Calculated properties

With HSE06, we obtain for ordered InP0.25Sb0.75 (R3m) (biaxial ε∥ = -4.5%, (0001) plane) a density of states within about 0.2 eV of the Fermi energy of 0.028 states/eV per atom, an energy difference ΔE with respect to the unstrained lattice of 45.02 meV per atom and an average in-plane stress (tensile positive) of -5.192 GPa.
Calculations on Ta3Co2Rh3 (Cmmm) with r²SCAN+rVV10 yield a density of states within about 0.4 eV of the Fermi energy of 0.782 states/eV per atom and a Ta3Rh5–Ta3Co5 mixing energy (Cmmm endmembers as reference) of 47.28 meV per atom.